{"formula": "Rh", "sg": "Fm-3m", "case": "foreign Mo atom on the (111) crystal face, unreconstructed, with the B step (close-packed, with a triangular microfacet), on the vicinal (332) surface with terraces 12.3 Å wide, one Mo per 8.0 Å of step, with Mo in place of a top-layer Rh atom at the step's foot", "xc": "RPBE on rescaled PBEsol geometries", "Mo site moment, m(Mo) [μ_B]": 0.0}
{"formula": "amorphous InGaZnO4 of low density (5.24 g/cm³)", "case": "nearest metal to an H on metal at an O vacancy holding one H (charge -1; with two electrons trapped on metals)", "xc": "r²SCAN ΔSCF", "remark": "not checked against measurements; a learned potential made the glass; some sites may ionize in a larger cell; most sites are probably less stable than at charge +1", "Zn 2p ΔBE spread (1σ over the 12 selected sites that are Zn) [eV]": 0.34}